Simulation summary

According to rev-vdW-DF2, the reaction CH3C(C)CH2* → CH3C(C)CH* + H* on Al/Ni-terminated NiAl(110) has a C-H distance in the transition state (breaking bond) of 1.79 Å, a magnitude of the transition state's imaginary frequency (rigid slab) of 732 cm-1, a net Bader charge on the adsorbate in the transition state of -2.05 e and a zero-point correction to the forward barrier of -0.15 eV.
At the optB88-vdW//r²SCAN+rVV10 level, the reaction aniline → C6H6N* + H* (by C-H scission) on bare Co(0001) (0.84 nm² cell) (remark: r2SCAN+rVV10 missed its lab check on barriers) shows an activation barrier (from the adsorbed state) of 1.00 eV and a transition-state energy (relative to the separated reactants) of -0.62 eV.
According to r²SCAN with semicore states, an O atom (bonded to 2 Ga and 1 Zn at 1.85 to 2.05 Å) in amorphous phase of In-Ga-Zn-O with 2:2:1 cation stoichiometry (defect-free, quenched sample 1) (remark: such values missed their lab check; a learned potential made the glass) has a quadrupole coupling C_Q of ¹⁷O of 4.34 MHz.
At the HSE06 on r²SCAN+rVV10 geometries level, zinc blende Al0.83Sc0.17N with Y on 4.17% of the cation sites (stress-free, one quasi-random Al38Sc8Y2N48 cell) (remark: not checked against measurements) shows a highest filled level relative to the wurtzite phase's (aligned at the anions) of 0.02 eV and a lowest empty level relative to the wurtzite phase's (aligned at the anions) of -0.95 eV.
According to ωB97M-V/SMD//B3LYP-D4 with no outer waters, the aqueous conversion of [Cu(CH4N2O)(H2O)2]⁺ (distorted T-shaped, singlet, ligand bound by 1 carbonyl O) to [Cu(CH4N2O)(H2O)3]⁺ (tetrahedral, singlet, ligand bound by 1 amide N) (balanced by liquid water; ligand, in any protonation state: urea) (remark: not checked against measurements) has a standard Gibbs energy change at 25 °C of 18.5 kJ/mol.
According to r2SCAN, a H interstitial defect next to an O vacancy in monoclinic ZrO2 (in its lowest form at each charge) (remark: the supercell may bias an open shell's anisotropy; not checked against measurements) has a slope of the formation energy with tensile biaxial strain in the (001) plane (charge -2, Fermi level at the valence band top) of -148 meV/% and a slope of the formation energy with tensile strain under uniaxial stress along [100] (charge -2, Fermi level at the valence band top) of -112 meV/%.
At the r²SCAN-D4//ωB97X-D3(BJ) level, the post-reaction complex of the ligand exchange Zn(CH3)2 + BH3 → ZnH(CH3) + BH2CH3 in the gas phase (singlet) (remark: not checked against measurements) shows an enthalpy at 298 K relative to the separated reactants of -144.8 kJ/mol.
At the r²SCAN+rVV10 level, the reaction B-O + H2 → B-H + H-O of one molecule with one B-O bond in borophosphosilicate glass with three B and two P to 14 Si (modelled as Si28B6P4O75) (at one 1.35 Å bond picked as typical, with the attacked B bonded to 3 O, and the leaving O to 1 B and 1 Si at an angle of 149° to the bond, with the molecule beside it, before it reacts) (remark: the glass is a bond-switching model) shows a distance from the attacked B to the leaving O of 1.35 Å, a distance from the attacked B to the molecule's attacking H of 3.02 Å, a distance from the molecule's attacking H to the transferred H of 0.75 Å and a distance from the leaving O to the transferred H of 2.90 Å.
At the LDA level, sphalerite-structure GaN:(Li,Nb) with 8.33 at.% Li and 8.33 at.% Nb relative to all cations (stress-free, one quasi-random Ga40Li4Nb4N48 cell) (remark: not checked against measurements) shows a lattice constant a of 4.487 Å.
At the r²SCAN with semicore states level, an O atom (bonded to 3 Ga at 1.89 to 2.03 Å) in melt-quenched amorphous InGaZnO4 (quench rate 270 K/ps) (defect-free, quenched sample 1) (remark: such values missed their lab check; a learned potential made the glass) shows a quadrupole coupling C_Q of ¹⁷O of -4.28 MHz.
According to HSE06 on r²SCAN geometries, an O atom (bonded to 2 In and 1 Ga; to 3 In and 1 Ga without the defect; 3.34 Å from the defect) at interstitial H (charge -1; as a hydroxyl; nearest metals Zn at 2.4 Å, In at 2.7 Å, In at 2.8 Å, Ga at 2.8 Å and Ga at 3.0 Å) in amorphous phase of In-Ga-Zn-O with 1:3:2 cation stoichiometry (remark: such values missed their lab check; a learned potential made the glass; it may ionize in a larger cell; metals trap two of the electrons, and in HSE06 such forms are almost never as stable as charge +1) has a quadrupole coupling C_Q of ¹⁷O of 4.79 MHz.
At the PBEsol + Boltzmann transport level, Mo3Al8 [C2/m] (remark: the same calculation in r2SCAN missed its lab check; it has a gap in HSE06, so may be no metal) shows a phonon-limited resistivity at 373 K (xx, along a) of 217 μΩ cm, a phonon-limited resistivity at 373 K (yy, along b) of 386 μΩ cm, a phonon-limited resistivity at 373 K (zz) of 252 μΩ cm, a phonon-limited resistivity at 373 K (xz) of -57.6 μΩ cm and a phonon-limited resistivity at 373 K (averaged over directions) of 256 μΩ cm.
According to r2SCAN, a Zn atom (neighbours O at 1.93, 1.96, 2.02 and 2.24 Å; nearest metal Ga at 2.89 Å; 4.42 Å from the defect) at an O vacancy holding one H (charge 0; as H on metal; the missing O was bonded to 3 Ga; nearest metals Ga at 1.9 Å, Ga at 1.9 Å, Ga at 2.0 Å, Ga at 3.6 Å and Zn at 3.7 Å) in amorphous Ga-Zn mixed oxide with a molar Ga-to-Zn ratio of 5:1 (remark: not checked against measurements; a learned potential made the glass; the isotropic part lacks core polarization; this form is never the stable one in HSE06) has an isotropic ⁶⁷Zn hyperfine coupling of 17.0 MHz, a principal ⁶⁷Zn hyperfine value (smallest in size) of 16.2 MHz, a principal ⁶⁷Zn hyperfine value (middle in size) of 16.3 MHz and a principal ⁶⁷Zn hyperfine value (largest in size) of 18.7 MHz.
According to r²SCAN+rVV10, a freestanding WS2 monolayer with adsorbed HBr (coverage 0.72 per nm², intact) has a net Bader charge on the adsorbate of -0.02 e and a vacuum level shift on adsorption of 0.22 eV.
At the ωB97M-V//PBE0-D3(BJ) level, the gas-phase reaction MoF2(OH)3 → MoF(OH)3 + F shows a bond dissociation enthalpy at 298 K of 426.2 kJ/mol, a Gibbs energy of reaction at 298 K and 1 bar of 383 kJ/mol, a Gibbs energy of reaction at 500 K and 1 bar of 355 kJ/mol and a Gibbs energy of reaction at 700 K and 1 bar of 326 kJ/mol.
According to PBEsol + Boltzmann transport, L12 InMg3 [Pm-3m] (remark: the same calculation in r2SCAN missed its lab check) has an electron mean free path at 295 K, as ρλ over the phonon-limited resistivity of 15.4 nm and a current-weighted electron mean free path at 295 K of 16.1 nm.
At the r2SCAN level, substitutional Ge on the Si site at the (111) extrinsic stacking fault in SiC [F-43m] (charge 0) shows a Bader charge of Ge (on the site nearest the fault plane) of 1.57 e, a distance from Ge to its nearest atom (on the site nearest the fault plane) of 1.954 Å, a Bader charge of Ge (far from the fault) of 1.54 e, a distance from Ge to its nearest atom (far from the fault) of 1.956 Å and a relaxation volume (far from the fault) of 3.0 Å³.
According to rev-vdW-DF2, CHCCHCHC on (110)-oriented tetragonal MoSi2 with a mixed Mo/Si terminating layer has a shortest bond from adsorbate C to surface Si of 1.84 Å, a shortest bond from adsorbate C to surface Mo of 2.26 Å, a longest C-C bond length within the adsorbate of 1.49 Å and a longest C-H bond length within the adsorbate of 1.10 Å.
At the ωB97M-V//r²SCAN+rVV10 level, WF6 adsorbed on bare AlN(10-10) (coverage 1.08 per nm², intact) (remark: not checked against measurements; partly dissociated, with a bond stretched by over 18%; at best metastable, as a reacted form is lower in r2SCAN+rVV10) shows an adsorption energy (negative if bound) of -4.04 eV.
At the PBE0-D3(BJ)//ωB97X-D3(BJ) level, the gas-phase dissociative electron attachment e⁻ + AlMe2(NMe2) → AlMe2 + NMe2⁻ (remark: not checked against measurements) shows a thermochemical threshold energy at 0 K of 3.45 eV.
At the DD-PBE0 on HSE06 geometries level, a vacancy of N in BN [F-43m] (charge 0, spin 1/2, about D2d symmetry, nucleus: B with 3 N at 1.53 to 1.60 Å, with the most spin, mean of 4 alike) shows an isotropic ¹¹B hyperfine coupling a of 114 MHz, an axial ¹¹B hyperfine coupling b (A∥ = a + 2b) of 13.5 MHz and a net spin on the atom (in its Voronoi cell) of 0.189 electrons.
According to DLPNO-CCSD(T)/CBS//B3LYP-D4 plus ωB97M-V/SMD solvation, the acid hydrolysis of the Si–F bond in Si(SiH3)3–F (a cluster model of halogen-etched silicon) by H3O⁺ in aqueous solution (1 further explicit water, etchant at 1 mol/L, direct path with no adduct) (remark: this method missed its lab check; the change with temperature is unreliable; rough, as its top isn't a saddle; with so few waters the separated reactants lie too high, so the etchant seems too reactive) has a log10 of the Eyring rate per bond in s⁻¹ (80 °C, 1 mol/L of etchant) of -3.8 and a log10 of the Eyring rate per bond in s⁻¹ (160 °C, 1 mol/L of etchant) of -2.0.
At the r2SCAN level, an O atom (bonded to 2 Ga and 1 Zn; 3.18 Å from the defect) at an O vacancy (charge 0; the missing O was bonded to 2 Ga and 2 Zn; nearest metals Ga at 1.4 Å, Ga at 1.6 Å, Zn at 2.3 Å, Zn at 2.8 Å and Zn at 2.9 Å) in amorphous Ga-Zn mixed oxide with a molar Ga-to-Zn ratio of 1:1 (remark: not checked against measurements; a learned potential made the glass; with the core hole its sign may differ) shows an initial-state O 1s binding-energy shift (relative to its element's mean in the defect-free film) of -0.60 eV and an initial-state O 1s binding-energy shift (relative to the same atom without the defect) of -0.20 eV.
According to scalar-relativistic r²SCAN, the isolated neutral Si–Hg diatomic system (lowest electronic state found, classical scattering by the repulsive part of the potential, by centre-of-mass energy) (remark: not checked against measurements) has a momentum-transfer cross section (at 100 eV) of 4.11 Å², a momentum-transfer cross section (at 300 eV) of 2.57 Å², a momentum-transfer cross section (at 1000 eV) of 1.35 Å² and a momentum-transfer cross section (at 3000 eV) of 0.679 Å².